Relaxed structures from a DFT study of interstitial O near the interface of amorphous Al2O3 on amorphous InGa3Zn2O8

They can include metastable forms and reference structures, such as a clean host or a free molecule. Learned potentials proposed many of the starting structures, and made any amorphous part.

A periodic cell (Al52Ga30In10O159Zn20, charge -1, net moment 1 μB), relaxed in r2SCAN:
271
Lattice="11 0 0 0 11 0 0 0 25.3497" pbc="T T T"
Ga 8.377 3.91 0.245
O 7.879 9.387 0.25
O 0.303 9.934 0.308
In 2.53 3.91 0.435
Zn 7.58 0.342 0.714
Zn 3.637 0.672 0.678
O 5.637 7.21 0.782
Ga 9.603 9.106 0.94
Ga 5.554 5.245 0.967
Ga 3.445 7.351 1.012
O 5.808 3.194 1.215
O 3.697 5.479 1.164
O 8.971 5.462 1.177
O 1.527 7.746 1.214
In 0 6.205 1.259
O 8.987 2.814 1.622
O 3.018 2.291 1.664
Zn 10.926 2.884 1.7
O 3.316 10.101 1.725
O 0.387 1.009 1.785
Zn 1.463 9.723 1.919
O 8.995 10.568 2.146
O 6.273 0.331 2.17
O 0.808 4.465 2.313
O 9.868 7.802 2.327
Ga 6.035 2.075 2.613
O 6.007 5.491 2.811
Zn 8.318 6.39 2.788
O 3.93 7.817 2.791
O 7.27 7.976 3.142
Ga 10.303 0.384 3.167
Zn 8.69 3.637 3.298
Ga 5.623 7.271 3.326
Ga 2.818 1.99 3.436
Ga 3.858 9.839 3.452
In 7.29 9.998 3.467
O 0.387 9.833 3.601
O 7.276 2.406 3.942
O 4.644 2.505 3.857
Zn 4.771 4.539 3.894
O 0.956 6.706 3.855
Ga 10.722 8.069 3.952
O 2.866 0.326 4.118
Ga 1.269 4.797 4.07
O 9.998 1.851 4.291
O 8.707 5.205 4.315
Zn 2.798 7.118 4.335
O 5.422 9.75 4.402
O 1.753 2.928 4.553
O 3.108 5.188 4.667
O 8.661 10.653 4.931
O 2.945 8.9 5.04
Zn 1.613 10.351 5.139
Ga 8.296 1.483 5.22
O 5.136 7.196 5.155
Ga 5.471 2.396 5.564
O 5.886 4.207 5.607
O 10.003 7.954 5.597
O 0.51 4.672 5.803
Zn 10.673 2.899 5.879
Ga 4.612 8.826 5.983
O 6.637 1.093 6.118
In 7.783 4.953 6.213
Zn 4.779 5.811 6.381
O 8.735 2.817 6.51
In 2.424 3.813 6.509
Zn 10.733 6.307 6.575
O 4.02 2.383 6.718
In 9.107 9.532 6.689
O 0.526 10.241 6.661
O 4.503 10.409 7.006
O 7.058 9.113 7.185
O 0.947 2.428 7.421
O 1.39 6.985 7.399
Ga 6.281 10.759 7.408
O 9.198 5.664 7.469
O 6.294 5.953 7.613
O 3.637 5.025 7.724
Ga 0.872 8.67 7.708
Zn 1.415 0.515 7.804
O 4.195 8.011 7.787
O 8.837 0.173 8.124
O 10.114 8.631 8.318
Ga 4.388 1.877 8.44
In 8.005 2.159 8.475
O 6.076 1.141 8.683
Zn 2.897 6.646 8.685
Ga 3.816 9.748 8.701
In 6.153 7.762 8.754
O 3.105 0.69 8.893
Ga 5.42 4.766 8.92
O 1.976 9.484 8.884
O 7.103 3.947 9.074
Ga 0.37 2.718 9.19
Zn 8.756 5.094 9.241
O 9.644 3.192 9.503
O 0.242 0.835 9.607
O 5.495 9.67 9.595
O 4.456 3.244 9.662
O 1.605 3.92 9.833
Ga 9.486 7.787 9.785
O 4.85 6.243 9.916
O 7.78 7.135 9.886
Ga 9.555 10.979 9.881
O 10.15 6.175 10.298
Zn 1.882 0.072 10.406
Zn 6.244 0.228 10.548
O 8.118 1.031 10.525
O 2.263 6.851 10.682
O 9.725 9.366 10.836
Ga 3.053 3.268 10.859
In 0.771 5.349 11.22
O 3.036 9.784 11.232
O 2.367 1.71 11.542
In 9.151 2.63 11.6
Zn 7.661 6.22 11.683
Ga 4.26 6.369 11.69
Ga 2.201 8.325 11.887
O 5.26 1.04 12.02
O 3.515 4.622 12.05
O 10.965 3.527 12.117
O 8.185 4.438 12.151
O 5.936 6.906 12.334
O 10.231 0.891 12.354
Zn 3.638 0.161 12.516
Ga 9.794 8.876 12.633
O 8.38 7.718 12.82
Ga 0.941 1.458 12.908
O 0.59 8.258 12.892
O 3.437 7.497 13.009
O 0.701 5.62 13.297
Ga 6.148 1.872 13.356
O 1.961 10.954 13.416
O 8.019 2.009 13.494
Ga 6.664 8.227 13.452
O 6.02 3.673 13.694
O 6.546 10.035 13.72
Zn 4.116 4.16 13.789
Al 0.202 4.042 13.89
Al 7.872 4.065 13.852
O 1.445 2.792 14.05
Ga 9.281 0.682 14.176
Al 0.728 7.049 14.249
O 9.519 9.81 14.155
O 9.568 3.863 14.632
O 0.005 0.811 14.8
O 7.533 5.597 14.779
Al 3.707 7.567 14.837
O 4.208 5.75 15.027
O 5.544 1.381 15.086
O 5.795 7.632 15.056
O 3.243 9.357 15.101
Al 1.766 10.606 15.127
O 10.28 7.263 15.194
O 2.082 6.858 15.301
Al 6.478 10.85 15.266
O 3.359 3.473 15.549
Al 5.901 5.805 15.607
Al 9.91 8.991 15.697
O 8.115 0.345 15.812
O 0.884 4.379 15.821
Al 8.745 6.525 15.757
Al 1.598 2.571 15.884
Al 2.563 5.191 15.886
O 2.381 0.974 16.08
O 8.291 8.261 16.104
O 0.578 9.595 16.08
Al 4.861 2.713 16.169
O 10.857 2.072 16.458
Al 9.928 3.635 16.458
O 5.899 4.146 16.481
O 5.723 9.844 16.464
Al 6.57 8.258 16.717
Al 4.028 9.451 16.678
O 9.074 5.224 16.93
O 8.221 2.882 16.967
O 4.135 7.724 16.994
O 6.773 6.416 17.144
Al 8.119 1.19 17.405
Al 7.421 4.421 17.375
O 2.683 5.378 17.63
O 4.466 1.946 17.66
O 2.95 10.217 17.727
Al 1.157 9.653 17.823
Al 2.803 1.064 17.95
O 1.812 2.703 17.852
Al 2.99 7.048 18.168
O 6.68 0.628 18.289
O 10.47 3.604 18.293
O 1.53 7.999 18.281
Al 0.056 1.871 18.393
Al 1.344 4.405 18.44
O 6.917 8.59 18.434
O 10.372 9.174 18.373
O 9.457 0.848 18.504
O 1.024 0.297 18.585
O 0.268 5.816 18.689
Al 7.367 6.899 18.907
Al 9.605 5.13 19.009
Al 10.875 7.521 19.04
O 7.628 4.831 19.085
O 9.105 6.917 19.098
Al 5.288 1.595 19.21
Al 6.506 10.123 19.365
Al 9.555 10.329 19.43
O 3.559 0.982 19.694
O 4.873 9.412 19.73
O 3.605 6.856 19.802
O 6.077 2.99 20.125
O 2.026 4.325 20.146
O 6.101 6.511 20.096
O 0.592 1.988 20.209
O 8.052 10.039 20.26
Al 1.059 0.255 20.486
Al 6.277 4.771 20.525
O 5.918 0.544 20.618
O 2.17 9.814 20.627
O 9.886 4.775 20.736
Al 5.039 7.882 20.682
Al 3.85 10.504 20.686
O 0.279 7.561 20.771
Al 3.073 5.575 20.873
O 10.504 10.476 20.868
Al 1.421 3.07 21.26
O 4.51 4.682 21.426
Al 6.694 1.912 21.471
Al 0.166 5.875 21.588
Al 1.825 8.219 21.58
O 6.35 8.571 21.745
O 3.693 8.257 21.912
Al 7.716 9.576 21.934
O 8.366 2.386 22
O 1.924 6.316 21.982
O 7.298 4.929 22.054
Al 8.982 4.255 22.184
O 1.125 0.507 22.297
O 2.817 2.503 22.267
O 0.534 4.017 22.425
O 4.044 10.975 22.483
Al 10.743 10.253 22.638
Al 4.252 3.45 22.674
O 9.908 6.06 22.84
O 9.218 9.088 22.762
O 7.233 0.101 22.906
O 5.745 2.513 22.852
Al 2.613 0.879 23.057
O 0.942 8.917 23.084
Al 8.541 1.377 23.478
Al 6.67 5.807 23.469
O 5.095 6.431 23.501
Al 4.311 7.957 23.508
Al 5.498 10.825 23.533
Al 9.344 7.508 23.585
O 10.053 0.521 23.921
O 9.346 3.792 23.972
Al 0.109 4.008 24.094
O 7.677 7.136 24.088
O 5.455 9.185 24.215
O 4.133 3.528 24.439
O 2.186 0.585 24.711
O 2.975 8.042 24.661
Al 5.781 2.629 24.773
O 6.712 4.605 24.845
Al 1.153 8.431 24.811
O 5.193 0.902 24.896
O 7.603 1.947 24.883
O 0.997 5.204 25.016
O 10.369 7.739 25.017
O 0.59 2.634 25.108
Al 6.659 8.218 25.102
Al 0.48 0.787 25.254

A periodic cell (Al52Ga30In10O159Zn20), relaxed in r2SCAN:
271
Lattice="11 0 0 0 11 0 0 0 25.3497" pbc="T T T"
Ga 8.347 3.888 0.236
O 7.852 9.368 0.242
O 0.277 9.907 0.295
In 2.497 3.904 0.442
Zn 7.563 0.324 0.722
Zn 3.607 0.682 0.722
O 5.597 7.187 0.752
Ga 9.576 9.088 0.934
Ga 5.529 5.229 0.969
Ga 3.428 7.337 1.016
O 5.784 3.195 1.219
O 8.934 5.449 1.16
O 3.672 5.464 1.175
O 1.505 7.724 1.213
In 10.968 6.187 1.266
O 8.964 2.811 1.622
O 2.988 2.302 1.69
Zn 10.908 2.866 1.721
O 3.293 10.09 1.733
O 0.355 0.988 1.787
Zn 1.44 9.708 1.908
O 8.975 10.554 2.135
O 6.262 0.349 2.183
O 0.771 4.46 2.335
O 9.848 7.789 2.33
Ga 6.033 2.092 2.625
O 6.003 5.506 2.807
Zn 8.284 6.401 2.768
O 3.913 7.814 2.794
O 7.244 7.995 3.113
Ga 10.272 0.369 3.174
Zn 8.68 3.685 3.277
Ga 5.606 7.284 3.332
Ga 2.818 2.015 3.465
Ga 3.844 9.851 3.456
In 7.274 10.011 3.471
O 0.37 9.826 3.594
O 4.644 2.539 3.868
O 7.272 2.457 3.946
Zn 4.763 4.569 3.897
O 0.95 6.718 3.87
Ga 10.706 8.067 3.951
O 2.864 0.344 4.124
Ga 1.26 4.815 4.08
O 10.008 1.868 4.275
O 8.72 5.245 4.307
Zn 2.788 7.139 4.354
O 5.411 9.771 4.402
O 1.745 2.944 4.585
O 3.103 5.205 4.675
O 8.672 10.692 4.9
O 2.938 8.925 5.051
Zn 1.592 10.366 5.114
Ga 8.315 1.532 5.208
O 5.132 7.232 5.163
Ga 5.501 2.452 5.558
O 5.911 4.263 5.614
O 10.014 7.99 5.612
O 0.519 4.699 5.824
Zn 10.721 2.901 5.85
Ga 4.61 8.865 5.985
O 6.661 1.139 6.102
In 7.817 5.001 6.216
Zn 4.805 5.846 6.387
O 8.768 2.873 6.494
In 2.448 3.864 6.521
Zn 10.748 6.335 6.577
O 0.512 10.319 6.648
O 4.057 2.442 6.725
In 9.122 9.578 6.661
O 4.539 10.46 6.998
O 7.089 9.168 7.183
O 0.978 2.456 7.431
O 1.379 7.066 7.379
Ga 6.317 10.817 7.391
O 9.204 5.746 7.491
O 6.316 6.027 7.621
O 3.644 5.096 7.73
Ga 0.865 8.746 7.688
Zn 1.508 0.57 7.753
O 4.206 8.069 7.806
O 8.848 0.26 8.06
Ga 4.457 1.937 8.439
O 10.126 8.784 8.375
In 8.058 2.244 8.469
O 6.147 1.199 8.682
Zn 2.879 6.703 8.663
Ga 3.857 9.811 8.69
In 6.178 7.835 8.755
O 1.995 9.601 8.813
O 3.169 0.756 8.889
Ga 5.47 4.848 8.921
O 7.146 4.019 9.054
Ga 0.397 2.784 9.187
Zn 8.796 5.141 9.259
O 9.676 3.25 9.527
O 4.519 3.325 9.637
O 5.53 9.738 9.596
O 0.255 0.914 9.686
O 1.603 4.032 9.803
Ga 9.498 7.888 9.823
Ga 9.596 10.99 9.755
O 4.885 6.305 9.948
O 7.78 7.295 9.94
Zn 1.903 0.093 10.339
O 10.078 6.251 10.375
Zn 6.373 0.262 10.519
O 8.246 1.059 10.552
O 2.144 6.93 10.56
Ga 3.083 3.419 10.767
O 9.764 9.486 10.861
In 0.759 5.465 11.245
O 3.04 9.813 11.187
O 2.465 1.813 11.426
In 9.215 2.646 11.661
Zn 7.838 6.31 11.708
Ga 4.435 6.364 11.738
Ga 2.215 8.318 11.794
O 5.413 1.044 12.007
O 3.54 4.687 12.039
O 0.016 3.636 12.091
O 8.179 4.453 12.12
Zn 3.78 0.19 12.35
O 6.07 6.882 12.41
Ga 1.138 1.618 12.745
Ga 9.843 9.089 12.673
O 10.371 1.108 12.767
O 0.61 8.338 12.806
O 3.488 7.51 12.921
O 8.472 7.853 12.894
O 2.161 0.154 13.385
Ga 6.218 1.823 13.426
O 0.712 5.753 13.358
Ga 6.721 8.223 13.535
O 8.065 2.097 13.625
O 5.986 3.631 13.673
Zn 4.095 4.08 13.76
Al 7.82 4.084 13.811
O 6.527 10.009 13.806
Al 0.182 4.157 13.88
O 1.391 2.839 14.032
O 9.554 10.061 14.206
Al 0.744 7.259 14.301
Ga 9.461 0.976 14.514
O 9.532 4.071 14.587
Al 3.788 7.505 14.736
O 7.455 5.58 14.775
O 4.187 5.681 14.981
Al 2.254 10.533 14.987
O 5.545 1.329 15.136
O 5.727 7.574 15.081
O 3.549 9.32 15.063
O 10.217 7.314 15.18
O 0.918 9.351 15.184
O 2.14 6.873 15.29
Al 6.483 10.795 15.356
O 3.311 3.411 15.529
Al 5.854 5.74 15.623
Al 9.62 8.994 15.612
Al 8.75 6.43 15.697
O 10.549 1.921 15.826
Al 1.496 2.524 15.808
Al 2.539 5.161 15.842
O 8.12 0.272 15.934
O 0.843 4.32 15.86
O 2.265 0.929 16.029
O 8.137 8.153 16.051
Al 4.805 2.659 16.181
Al 9.826 3.555 16.373
O 0.124 9.65 16.389
O 5.833 4.085 16.49
O 5.741 9.795 16.577
Al 6.465 8.141 16.79
Al 4.069 9.347 16.774
O 8.138 2.832 16.936
O 9.014 5.165 16.927
O 4.204 7.656 17.123
O 6.692 6.317 17.196
Al 7.355 4.384 17.38
Al 8.059 1.168 17.484
O 2.663 5.301 17.598
O 2.821 10.147 17.601
O 4.354 1.877 17.66
O 1.61 2.577 17.767
Al 2.702 0.993 17.934
Al 1.098 9.584 17.997
O 10.374 3.462 18.193
Al 2.965 6.962 18.173
O 1.482 7.893 18.236
O 6.62 0.602 18.347
Al 1.302 4.346 18.365
O 9.437 0.824 18.544
O 6.914 8.508 18.488
Al 10.993 1.826 18.592
O 10.379 9.123 18.599
O 0.984 0.266 18.653
O 0.205 5.704 18.651
Al 7.331 6.811 18.946
Al 9.548 5.026 18.996
O 7.59 4.733 19.103
O 9.069 6.817 19.112
Al 10.825 7.414 19.063
Al 5.195 1.527 19.224
Al 6.446 10.047 19.394
Al 9.513 10.313 19.522
O 3.458 0.896 19.679
O 4.787 9.342 19.667
O 3.55 6.79 19.811
O 6.013 2.894 20.141
O 2.002 4.248 20.09
O 6.046 6.424 20.106
O 0.553 1.949 20.302
O 7.991 10.068 20.295
Al 6.219 4.682 20.536
Al 1.045 0.2 20.565
O 5.776 0.449 20.639
O 2.115 9.735 20.598
O 9.87 4.67 20.726
Al 4.988 7.818 20.656
Al 3.827 10.437 20.71
O 0.262 7.449 20.777
Al 3.035 5.5 20.864
O 10.451 10.504 20.949
Al 1.424 3.053 21.285
O 4.465 4.607 21.417
Al 6.63 1.798 21.494
Al 0.143 5.789 21.618
Al 1.79 8.144 21.589
O 6.311 8.553 21.667
O 3.659 8.238 21.897
O 8.311 2.333 21.977
O 7.252 4.874 22.049
O 1.914 6.243 21.992
Al 7.667 9.549 21.956
Al 8.918 4.183 22.162
O 2.796 2.454 22.28
O 1.128 0.426 22.353
O 0.547 4.007 22.44
O 3.996 10.922 22.512
Al 4.224 3.409 22.693
Al 10.702 10.213 22.695
O 9.86 6 22.838
O 9.17 9.051 22.776
O 7.176 0.097 22.889
O 5.703 2.458 22.866
Al 2.599 0.847 23.106
O 0.895 8.846 23.081
O 5.059 6.397 23.448
Al 8.519 1.38 23.486
Al 6.634 5.775 23.455
Al 4.281 7.925 23.496
Al 9.315 7.46 23.584
Al 5.453 10.806 23.559
O 10.016 0.501 23.939
O 9.313 3.711 23.945
Al 0.072 3.983 24.1
O 7.639 7.108 24.07
O 5.445 9.148 24.183
O 4.101 3.503 24.451
O 2.953 8.019 24.657
O 2.164 0.579 24.755
Al 5.75 2.604 24.788
O 6.683 4.581 24.834
Al 1.128 8.39 24.814
O 5.155 0.878 24.921
O 7.566 1.924 24.89
O 0.954 5.186 25.021
O 10.335 7.705 25.018
O 0.561 2.618 25.117
Al 6.639 8.194 25.096
Al 0.451 0.772 25.273

A periodic cell (Al52Ga30In10O159Zn20), relaxed in r2SCAN:
271
Lattice="11 0 0 0 11 0 0 0 25.3497" pbc="T T T"
Ga 8.365 3.916 0.237
O 7.873 9.396 0.235
O 0.29 9.933 0.299
In 2.519 3.917 0.435
Zn 7.57 0.347 0.71
Zn 3.617 0.682 0.674
O 5.622 7.214 0.754
Ga 9.593 9.109 0.932
Ga 5.545 5.25 0.958
Ga 3.438 7.358 1.003
O 5.8 3.202 1.209
O 3.688 5.486 1.157
O 8.96 5.471 1.162
In 10.99 6.209 1.247
O 1.519 7.749 1.202
O 8.976 2.825 1.618
O 3.003 2.298 1.664
Zn 10.918 2.887 1.698
O 3.303 10.11 1.722
O 0.374 1.011 1.778
Zn 1.451 9.722 1.911
O 8.989 10.571 2.142
O 6.268 0.345 2.169
O 0.797 4.473 2.311
O 9.866 7.808 2.324
Ga 6.03 2.088 2.611
O 6.007 5.503 2.798
Zn 8.31 6.403 2.771
O 3.93 7.828 2.781
O 7.265 7.992 3.12
Ga 10.297 0.389 3.162
Zn 8.675 3.661 3.285
Ga 5.622 7.282 3.315
Ga 2.813 2.002 3.439
Ga 3.856 9.857 3.445
In 7.287 10.011 3.459
O 0.38 9.839 3.603
O 7.269 2.426 3.943
O 4.639 2.526 3.855
Zn 4.769 4.56 3.889
O 0.954 6.719 3.858
Ga 10.717 8.075 3.952
O 2.864 0.338 4.122
Ga 1.265 4.812 4.064
O 9.997 1.855 4.291
O 8.711 5.227 4.306
Zn 2.798 7.132 4.32
O 5.421 9.77 4.398
O 1.747 2.942 4.558
O 3.106 5.203 4.666
O 8.65 10.666 4.934
O 2.952 8.908 5.036
O 5.152 7.21 5.147
Zn 1.611 10.346 5.13
Ga 8.3 1.504 5.217
Ga 5.473 2.424 5.555
O 5.888 4.234 5.607
O 10.032 7.98 5.619
O 0.515 4.694 5.806
Zn 10.679 2.918 5.859
Ga 4.623 8.839 5.968
O 6.642 1.129 6.124
In 7.793 4.977 6.203
Zn 4.792 5.836 6.384
O 8.738 2.849 6.506
In 2.433 3.841 6.503
Zn 10.743 6.317 6.587
O 4.023 2.401 6.717
In 9.102 9.538 6.681
O 0.562 10.27 6.688
O 4.522 10.426 7
O 7.065 9.129 7.2
O 0.94 2.457 7.423
O 1.361 7.016 7.449
Ga 6.302 10.786 7.392
O 9.189 5.708 7.475
O 6.306 5.969 7.623
O 3.642 5.05 7.726
Ga 0.868 8.71 7.745
Zn 1.463 0.58 7.753
O 4.213 8.019 7.769
O 8.814 0.214 8.076
Ga 4.398 1.884 8.433
O 10.112 8.756 8.396
In 8.002 2.196 8.472
O 6.083 1.145 8.695
Zn 2.9 6.673 8.68
Ga 3.84 9.748 8.673
In 6.168 7.778 8.761
O 3.1 0.702 8.88
Ga 5.421 4.785 8.917
O 2.016 9.454 8.931
O 7.104 3.97 9.106
Ga 0.356 2.728 9.19
Zn 8.753 5.131 9.245
O 9.638 3.215 9.516
O 0.222 0.849 9.649
O 5.476 9.665 9.628
O 4.462 3.254 9.656
O 1.601 3.925 9.83
Ga 9.507 7.832 9.843
Ga 9.543 10.943 9.796
O 4.853 6.264 9.915
O 7.797 7.182 9.916
O 10.158 6.202 10.312
Zn 1.869 0.026 10.354
O 8.152 1.015 10.528
Zn 6.244 0.235 10.555
O 2.264 6.861 10.694
Ga 3.056 3.283 10.836
O 9.741 9.418 10.898
In 0.78 5.361 11.218
O 2.984 9.813 11.311
O 2.373 1.715 11.532
In 9.143 2.627 11.605
Zn 7.704 6.264 11.711
Ga 4.271 6.392 11.68
Ga 2.186 8.317 11.903
O 5.226 1.062 12.005
O 3.486 4.641 12.036
O -0.001 3.501 12.099
O 8.223 4.469 12.159
O 5.953 6.906 12.35
Zn 3.599 0.189 12.536
O 10.2 0.976 12.597
Ga 9.8 8.977 12.717
Ga 0.963 1.5 12.812
O 8.396 7.792 12.874
O 0.581 8.266 12.914
O 3.451 7.5 13.011
Ga 6.091 1.911 13.338
O 0.68 5.609 13.313
O 1.896 0.015 13.497
O 7.949 2.066 13.493
Ga 6.653 8.249 13.455
O 5.996 3.715 13.678
O 6.494 10.052 13.709
Al 7.847 4.077 13.841
Zn 4.132 4.23 13.763
Al 0.162 4.028 13.873
O 1.29 2.697 14.123
Ga 9.183 0.771 14.271
Al 0.716 7.055 14.254
O 9.618 9.918 14.267
O 9.548 3.849 14.631
O 7.539 5.611 14.781
Al 3.741 7.561 14.83
O 5.44 1.399 15.049
O 4.215 5.758 15.038
O 5.802 7.646 15.071
O 3.368 9.361 15.104
O 10.304 7.286 15.244
Al 1.966 10.532 15.166
Al 6.37 10.865 15.248
O 2.092 6.875 15.284
O 10.61 0.926 15.481
O 3.33 3.495 15.515
Al 5.91 5.826 15.614
O 7.96 0.399 15.808
O 0.867 4.37 15.846
Al 8.748 6.559 15.753
Al 9.977 9.022 15.797
Al 1.669 2.606 15.884
Al 2.549 5.219 15.88
O 0.698 9.585 16.037
O 2.383 0.989 16.078
O 8.314 8.292 16.106
Al 4.835 2.736 16.16
O 10.85 2.041 16.372
Al 9.906 3.687 16.439
O 5.89 4.154 16.472
O 5.735 9.843 16.5
Al 6.624 8.28 16.724
Al 4.073 9.4 16.743
O 8.224 2.894 16.948
O 9.066 5.244 16.924
O 4.119 7.683 17.012
O 6.785 6.428 17.143
Al 8.056 1.204 17.403
Al 7.412 4.432 17.366
O 2.672 5.364 17.625
O 4.442 1.976 17.657
O 2.946 10.221 17.69
O 1.768 2.686 17.827
Al 1.177 9.65 17.797
Al 2.797 1.064 17.946
O 10.461 3.571 18.235
Al 2.97 7.028 18.181
O 10.336 9.166 18.236
O 6.646 0.646 18.314
O 1.518 7.998 18.278
O 9.449 0.844 18.443
Al 0.037 1.857 18.449
Al 1.328 4.402 18.423
O 6.93 8.59 18.45
O 1.01 0.285 18.566
O 0.243 5.801 18.644
Al 7.357 6.894 18.921
Al 9.585 5.125 18.999
Al 10.862 7.509 19.007
O 7.627 4.823 19.077
O 9.097 6.918 19.101
Al 5.263 1.601 19.212
Al 6.485 10.117 19.381
Al 9.552 10.316 19.372
O 3.529 0.983 19.678
O 4.839 9.4 19.679
O 3.582 6.841 19.806
O 6.074 2.968 20.13
O 1.999 4.317 20.131
O 6.078 6.491 20.084
O 0.577 1.973 20.21
O 8.057 10.095 20.239
Al 1.071 0.231 20.474
Al 6.256 4.753 20.53
O 5.853 0.518 20.624
O 2.184 9.808 20.607
O 9.889 4.755 20.712
O 0.282 7.551 20.733
Al 5.021 7.877 20.659
Al 3.869 10.51 20.684
O 10.521 10.427 20.807
Al 3.057 5.559 20.876
Al 1.403 3.065 21.261
O 4.49 4.657 21.415
Al 6.68 1.875 21.483
Al 0.156 5.873 21.578
Al 1.824 8.215 21.563
O 6.354 8.602 21.662
O 3.691 8.259 21.898
Al 7.714 9.599 21.908
O 8.356 2.385 21.985
O 7.289 4.926 22.042
O 1.91 6.312 21.977
Al 8.972 4.253 22.17
O 1.107 0.493 22.275
O 2.797 2.493 22.259
O 0.517 4.016 22.419
O 4.024 10.974 22.485
Al 10.729 10.244 22.608
Al 4.236 3.436 22.674
O 9.207 9.094 22.734
O 9.883 6.065 22.808
O 7.215 0.126 22.872
O 5.728 2.501 22.851
Al 2.589 0.869 23.051
O 0.929 8.909 23.061
Al 8.54 1.394 23.472
Al 6.661 5.806 23.457
O 5.087 6.432 23.457
Al 4.299 7.955 23.497
Al 5.482 10.834 23.53
Al 9.332 7.512 23.566
O 10.044 0.518 23.898
O 9.333 3.79 23.959
Al 0.097 4.001 24.091
O 7.665 7.144 24.064
O 5.46 9.182 24.176
O 4.117 3.523 24.435
O 2.966 8.05 24.649
O 2.167 0.582 24.703
Al 5.769 2.627 24.773
O 6.7 4.609 24.835
Al 1.142 8.433 24.796
O 5.184 0.899 24.901
O 7.594 1.949 24.877
O 0.984 5.202 25.007
O 10.356 7.74 25
O 0.573 2.629 25.103
Al 6.655 8.225 25.086
Al 0.463 0.784 25.248
